Q: What does HSE06 give for La2 Np1 O6 (space group C2/m, no. 12)?
A: The calculated E_gap is 2.13 eV.

Task: estimate the r2SCAN result for S3 Sm1 Tb1 (space group Pnma, no. 62).
Answer: m_e* 0.39 m_0

Q: What does r²SCAN+rVV10 shifted to the HSE06 gap give for C5H13NO (space group P212121)?
A: The n_a(589 nm) is 1.59, the refractive index n_b at 589 nm is 1.57 and the refractive index along the c axis at 589 nm is 1.58.

Task: estimate the r2SCAN result for As3 Ti1 V2 (space group Pmc21, no. 26).
Answer: EFG V_zz (Ti) 1.77 ×10²¹ V/m², Ti quadrupolar asymmetry parameter η_Q 0.62, Ti quadrupolar coupling magnitude 10.6 MHz and highest-frequency Ti NQR line 2.18 MHz

Q: What does r²SCAN+rVV10 give for SrBi5O9 (space group P1)?
A: The intraband plasma frequency is 1.48 eV, the root mean square (RMS) electron velocity on the Fermi surface is 5.54 ×10⁵ m/s, the resistivity–mean free path product (ρλ) is 124 ×10⁻¹⁶ Ω m², the min. plasma freq. is 0.06 eV, the largest principal plasma frequency is 2.52 eV and the ρλ along the most favorable axis is 42.5 ×10⁻¹⁶ Ω m².

Task: estimate the r²SCAN+rVV10 result for Cs1 I6 Sc1 Sn1 (space group P312, no. 149).
Answer: E_hull 57 meV/atom, cohesive energy per atom 3.09 eV per atom, calculated density 4.01 g/cm3 and energy of formation including the spin-orbit interaction -1.160 eV per atom

Task: estimate the r²SCAN+rVV10 result for Ba2 La1 Se5 Sn1 (space group Cmc21, no. 36).
Answer: cell volume per atom 31.4 Å³/atom

Q: What does r2SCAN give for Al2 Pd8 Zr1 (space group Immm, no. 71)?
A: The intraband plasma frequency is 4.19 eV, the root mean square (RMS) electron velocity on the Fermi surface is 5.41 ×10⁵ m/s, the resistivity–mean free path product (ρλ) is 16.7 ×10⁻¹⁶ Ω m², the min. plasma freq. is 3.66 eV, the largest principal plasma frequency is 4.72 eV and the ρλ along the most favorable axis is 14.0 ×10⁻¹⁶ Ω m².

Task: estimate the r²SCAN+rVV10 result for C16H15NO5S (space group P-1, no. 2).
Answer: m_e* along [1−10] 15 m_0

Q: What does r²SCAN+rVV10 give for Bi1 In2 Ir1 La1 (space group P4/mmm, no. 123)?
A: The formation enthalpy is -0.54 eV per atom.

Q: What does r2SCAN give for Mn1 Pt1 Ti2 (space group P4/mmm, no. 123)?
A: The cell volume per atom is 15.2 Å³/atom.

Q: What does r²SCAN+rVV10 give for Ag2 Ba1 Ge1 Se3 Te1 (space group P1, no. 1)?
A: The electron effective mass at 18° from [110] is 0.37 m_0, the electron effective mass at 26° from [101] is 0.48 m_0 and the electron effective mass at 10° from [1−1−1] is 0.61 m_0.